{"compound": "ZrLi₂TeO₆", "space_group": "R3", "method": "DFT-r2SCAN", "refractive indices for light polarised (across c)": 1.979, "refractive indices for light polarised (along c)": 2.019}
{"compound": "Ag₂BaSiSe₃S", "space_group": "P1", "method": "DFT-r2SCAN", "refractive indices for light polarised (at θ = 85° from z and φ = −134° from x)": 2.415, "refractive indices for light polarised (at θ = 49° from z and φ = 132° from x)": 2.544, "refractive indices for light polarised (at θ = 42° from z and φ = −39° from x)": 2.620}
{"compound": "Zn₃MgTe₄", "space_group": "I-42m", "method": "DFT-r2SCAN", "refractive indices for light polarised (across c)": 2.647, "refractive indices for light polarised (along c)": 2.640}
{"compound": "MgNa₄Si₂Se₆", "space_group": "C2", "method": "DFT-r2SCAN", "refractive indices for light polarised (at θ = 23° from z and φ = 0° from x)": 2.104, "refractive indices for light polarised (at θ = 67° from z and φ = 180° from x)": 2.163, "refractive indices for light polarised (along b)": 2.232}
{"compound": "rhombohedral perovskite cesium trichlorogermanate", "method": "r²SCAN and r²SCAN+rVV10", "refractive indices for light polarised (across c)": 1.996, "refractive indices for light polarised (along c)": 1.947}
{"compound": "AgAlSiO4", "space_group": "I-4", "method": "DFT-r2SCAN", "refractive indices for light polarised (across c)": 1.685, "refractive indices for light polarised (along c)": 1.681}
{"compound": "MgCu₂SiTe₃S", "space_group": "Cm", "method": "r²SCAN and r²SCAN+rVV10", "refractive indices for light polarised (at θ = 89° from z and φ = 180° from x)": 2.813, "refractive indices for light polarised (along b)": 2.911, "refractive indices for light polarised (at θ = 1° from z and φ = 0° from x)": 3.014}
{"compound": "Ba₃As₂P", "space_group": "P-62m", "method": "r²SCAN and r²SCAN+rVV10", "refractive indices for light polarised (across c)": 2.549, "refractive indices for light polarised (along c)": 2.990}
{"compound": "GaCd₂AgS₄", "space_group": "I-42m", "method": "DFT-r2SCAN", "refractive indices for light polarised (across c)": 2.420, "refractive indices for light polarised (along c)": 2.386}
{"compound": "Be₃SrO₄", "space_group": "P-62c", "method": "DFT-r2SCAN", "refractive indices for light polarised (across c)": 1.721, "refractive indices for light polarised (along c)": 1.736}
{"compound": "MgBa₂AsP", "space_group": "Cmc2₁", "method": "DFT-r2SCAN", "refractive indices for light polarised (along a)": 2.809, "refractive indices for light polarised (along b)": 2.730, "refractive indices for light polarised (along c)": 2.842}
{"compound": "AlIn₂P₃", "space_group": "I-4m2", "method": "DFT-r2SCAN", "refractive indices for light polarised (across c)": 2.951, "refractive indices for light polarised (along c)": 2.961}
{"compound": "Ag₂SrGeSeS₃", "space_group": "P1", "method": "DFT-r2SCAN", "refractive indices for light polarised (at θ = 86° from z and φ = −133° from x)": 2.369, "refractive indices for light polarised (at θ = 52° from z and φ = 134° from x)": 2.548, "refractive indices for light polarised (at θ = 39° from z and φ = −38° from x)": 2.629}
{"compound": "CdMg₃Te₄", "space_group": "P-4m2", "method": "r²SCAN and r²SCAN+rVV10", "refractive indices for light polarised (across c)": 2.345, "refractive indices for light polarised (along c)": 2.330}
{"compound": "BaGe2P2", "space_group": "P42mc", "method": "DFT-r2SCAN", "refractive indices for light polarised (across c)": 3.339, "refractive indices for light polarised (along c)": 3.202}
{"compound": "TeSe2O6", "space_group": "R3", "method": "r²SCAN and r²SCAN+rVV10", "refractive indices for light polarised (across c)": 2.332, "refractive indices for light polarised (along c)": 1.971}